Computed values

PtNi (Pmmn, orthorhombic) / r²SCAN / atomic volume 13.2 Å³/atom